Calculated properties

[PBE+D3(BJ)] PtSSe [P-6m2], on the lattice of MoSSe: DOS near EF (about ±0.2 eV) = 0.717 states/eV per atom
[DFT (r2SCAN)] NaCl-type YSb, lattice parameters set to YBi values: DOS near EF (about ±0.2 eV) = 0.102 states/eV per atom
[DFT (PBEsol)] ordered InP₀.₅Sb₀.₅ [R3m, #160], (112̄0)-plane biaxial strain: -0.8%: DOS near EF (about ±0.2 eV) = 0.049 states/eV per atom, E_strained − E_unstrained = 1.171 meV/atom, mean biaxial stress (tension positive) = -0.785 GPa
[DFT (PBEsol)] ordered Ta₀.₅Nb₀.₅N [Imm2, #44], (100) plane strained biaxially by -3%, remaining dimensions unchanged: DOS near EF (about ±0.2 eV) = 0.082 states/eV per atom, E_strained − E_unstrained = 57.75 meV/atom, mean biaxial stress (tension positive) = -30.61 GPa
[DFT (PBEsol)] Al₂La [Fd3̄m, #227], lattice parameters set to CaAl₂ values: DOS near EF (about ±0.2 eV) = 0.621 states/eV per atom
[DFT (LDA)] NiPd₂Rh [Pmm2, #25], lattice parameters set to CoPd₂Ni values: DOS near EF (about ±0.2 eV) = 1.851 states/eV per atom, Fermi velocity averaged over the Fermi surface = 2.147 10⁵ m/s, largest single-site spin moment (m_max) = 0.000 μ_B
[DFT (PBEsol)] Sn₂In₂Ag [I4/mmm, #139], uniaxial [110] strain of -1%: DOS near EF (about ±0.2 eV) = 0.412 states/eV per atom, tension-positive uniaxial stress = -0.315 GPa
[PBE+D3(BJ)] AlPbCuAs₂ [Pmmm, #47]: DOS near EF (about ±0.2 eV) = 0.372 states/eV per atom
[r2SCAN+rVV10] TaO₂ [R3̄m, #166]: DOS near EF (about ±0.2 eV) = 0.801 states/eV per atom, Fermi velocity averaged over the Fermi surface = 2.815 10⁵ m/s
[revPBE] antiperovskite ZnCo₃N: DOS near EF (about ±0.2 eV) = 0.891 states/eV per atom, degree of spin polarisation around EF = -46.55 %, largest single-site spin moment (m_max) = 1.027 μ_B
[DFT (PBEsol)] InB₄N₅ [R3m, #160]: DOS near EF (about ±0.2 eV) = 0.198 states/eV per atom
[DFT (PBEsol)] CdSiSe₂ [P6̄m2, #187], lattice parameters set to CdSiS₂ values: DOS near EF (about ±0.2 eV) = 0.315 states/eV per atom
[DFT (r2SCAN)] IrMo₃ [Pmm2, #25]: DOS near EF (about ±0.2 eV) = 0.965 states/eV per atom, Fermi velocity averaged over the Fermi surface = 3.825 10⁵ m/s
[DFT (PBE)] MoTiC [P3m1, #156]: DOS near EF (about ±0.2 eV) = 0.619 states/eV per atom, Fermi velocity averaged over the Fermi surface = 2.002 10⁵ m/s
[r2SCAN+rVV10] PdPtSi₂ [Pmn2₁, #31], under +1.12% shear between [001] and [100]: DOS near EF (about ±0.2 eV) = 0.214 states/eV per atom
[DFT (PBEsol)] Zr4AgCu [C2/m]: DOS near EF (about ±0.2 eV) = 0.669 states/eV per atom
[LDA (VWN)] In₂SmLu [Fm3̄m, #225] (remark: not the ground state): DOS near EF (about ±0.2 eV) = 2.945 states/eV per atom, Fermi velocity averaged over the Fermi surface = 1.109 10⁵ m/s, degree of spin polarisation around EF = 78.13 %, largest single-site spin moment (m_max) = 5.669 μ_B
[DFT (PBEsol)] CuNiCo [P3m1, #156], uniaxial [112̄0] strain of -2.4%: DOS near EF (about ±0.2 eV) = 1.106 states/eV per atom, Fermi velocity averaged over the Fermi surface = 2.964 10⁵ m/s, degree of spin polarisation around EF = -68.39 %, largest single-site spin moment (m_max) = 1.631 μ_B
[MS2] InF3 [Fm-3m], on the lattice of BiF3: DOS near EF (about ±0.2 eV) = 0.029 states/eV per atom
[DFT (LDA)] SnGaFe₂Pr [I4mm, #107] (remark: 4f moments left out): DOS near EF (about ±0.2 eV) = 1.075 states/eV per atom, degree of spin polarisation around EF = -52.62 %, largest single-site spin moment (m_max) = 1.521 μ_B
[DFT (PBEsol)] delta′-Ti₂N, (100)-plane biaxial strain: -1.5%: DOS near EF (about ±0.2 eV) = 0.437 states/eV per atom, E_strained − E_unstrained = 7.826 meV/atom, mean biaxial stress (tension positive) = -6.262 GPa
[vdW-DF-C09] CdSnSb2 [P3m1], +1% uniaxial strain along [0001]: DOS near EF (about ±0.2 eV) = 0.259 states/eV per atom, E_strained − E_unstrained = 0.621 meV/atom, tension-positive uniaxial stress = 0.543 GPa
[DFT (PBE)] LaRbGe₂O₆ [P4/mmm, #123]: DOS near EF (about ±0.2 eV) = 0.012 states/eV per atom
[DFT (PBE)] Zr₄HfCN₄ [R3̄m, #166]: DOS near EF (about ±0.2 eV) = 0.298 states/eV per atom
[DFT (r2SCAN)] Pd₂LaGe₂ [I4/mmm, #139], lattice parameters set to LaNi₂Ge₂ values: DOS near EF (about ±0.2 eV) = 0.485 states/eV per atom
[r2SCAN+rVV10] PtReS3Se [P3m1]: DOS near EF (about ±0.2 eV) = 0.717 states/eV per atom, degree of spin polarisation around EF = 16.49 %, largest single-site spin moment (m_max) = 0.670 μ_B
[DFT (PBEsol)] Pb₃La [Pm3̄m, #221], lattice parameters set to LaSn₃ values: DOS near EF (about ±0.2 eV) = 0.626 states/eV per atom
[DFT (r2SCAN)] Ni₂Pt [P3̄m1, #164]: DOS near EF (about ±0.2 eV) = 1.167 states/eV per atom, Fermi velocity averaged over the Fermi surface = 3.353 10⁵ m/s, degree of spin polarisation around EF = -71.64 %, largest single-site spin moment (m_max) = 0.858 μ_B
[RPBE] SrCo2Ge2 [I4/mmm]: DOS near EF (about ±0.2 eV) = 0.495 states/eV per atom
[DFT (PBEsol)] cubic NbN: DOS near EF (about ±0.2 eV) = 0.498 states/eV per atom
[LAK] Pb2TiBiO6 [Fm-3m], at 4 GPa: DOS near EF (about ±0.2 eV) = 0.194 states/eV per atom
[revPBE] C40 NbSi₂ [P6₄22, #181], uniaxial [11̄00] strain of +1.5%: DOS near EF (about ±0.2 eV) = 0.380 states/eV per atom